compound, system, method, result
ligand-exchange reaction SiH2I2 + Si(CH3)3[N(CH3)2] → SiHI2N(CH3)2 + SiH(CH3)3 in the gas phase, -, ωB97X-D3(BJ), "length of the first reactant's silicon–hydrogen bond undergoing reaction 1.48 Å; MBO(Si–H) for the reacting bond in the first reactant 0.94; net charge on the Si atom in reactant 1 by Hirshfeld partitioning 0.24 e; Si–N interatomic distance for the bond undergoing reaction in the second reactant 1.74 Å; Si-N Mayer BO (reacting bond, reactant 2) 1.07; Hirshfeld (stockholder) charge of silicon in the second reactant 0.41 e"
the reactant complex of the gas-phase oxidative addition RuCl2(CO)2 + SiH2Cl2 → RuH(SiHCl2)Cl2(CO)2, singlet, ωB97X-D3(BJ), Si–H distance (bond broken in the reaction) 1.46 Å; Si–H Mayer BO (bond cleaved in the reaction) 0.95; d(Ru–Si) for the bond formed by the reaction 3.64 Å; Mayer bond order of the Ru–Si bond formed in the reaction 0.00; d(Ru–H) for the bond formed by the reaction 3.72 Å; Mayer bond order of the Ru–H bond formed in the reaction 0.00
SiH2(CH3)-H(aq), before the bond indicated by the dash is attacked, B3LYP-D4/C-PCM, Si–H distance to the leaving group 1.488 Å
second transition state in the aqueous oxidation of the Si-H bond of SiH(GeH3)(OH)-H (a cluster model of SiGe) by HO2⁻, "3 further explicit waters, etchant at 1 mol/L, multistep oxidation; at this point: H-O forms, Si-H breaks, O-O breaks and H transfer", B3LYP-D4/C-PCM, Si–H distance to the leaving group 1.622 Å; imaginary frequency (absolute value) 646 cm⁻¹